monoclinic scandium(III) oxide, scandium-site holmium, Wyckoff position 4i (0.14, 0, 0.49), at the chemical potential limit that most favours the defect by r2SCAN with HSE06 band edges -> E_f(q = 0, E_F = E_VBM) 0.27 eV